DFT results

r²SCAN + SOC gives B3Cr2 (Cmcm) a MAE density of 0.023 MJ/m³ and a magnetocrystalline energy of 0.0028 meV per magnetic atom.
r²SCAN + SOC gives FeP2RhSr (I-4m2) a MAE density of 0.21 MJ/m³ and a magnetocrystalline energy of 0.12 meV per magnetic atom.